DFT results

DFT (r2SCAN) gives intermetallic TiPdAgIn in F4̄3m a nearest neighbours (Pd–In) of 2.81 Å and a nearest neighbours (Ti–Ag) of 2.81 Å.
DFT (r2SCAN) gives Ho2Ni2In in P4/mbm a nearest neighbours (Ni–Ni) of 2.46 Å, a nearest neighbours (Ho–Ni) of 2.79 Å and a nearest neighbours (Ni–In) of 2.92 Å.
DFT (r2SCAN) gives the rubidium potassium vanadium oxide RbKV₂O₆ in C2/c a nearest neighbours (V–O) of 1.63 Å, a nearest neighbours (K–O) of 2.80 Å and a nearest neighbours (Rb–O) of 2.82 Å.
DFT (r2SCAN) gives Sc4ZrRu in P4/mmm a nearest neighbours (Sc–Ru) of 2.75 Å and a nearest neighbours (Sc–Zr) of 3.17 Å.
r²SCAN+rVV10 predicts that FrAuO2 in Cmcm has a nearest neighbours (Au–O) of 2.01 Å and a nearest neighbours (Fr–O) of 3.02 Å.
DFT (r2SCAN) predicts that HgO₆TeZn₂ in C2/c has a nearest neighbours (Te–O) of 1.92 Å, a nearest neighbours (Zn–O) of 1.93 Å and a nearest neighbours (Hg–O) of 2.21 Å.
DFT (r2SCAN) gives the nickel zinc silicide Ni₁₂ZnSi₃ in P4/mmm a nearest neighbours (Ni–Si) of 2.41 Å, a nearest neighbours (Ni–Ni) of 2.44 Å and a nearest neighbours (Ni–Zn) of 2.46 Å.
r²SCAN+rVV10 predicts that C₁₅H₁₀BrHgI₂N₃O in P2₁/m has a nearest neighbours (Hg–N) of 2.52 Å and a nearest neighbours (Hg–I) of 2.63 Å.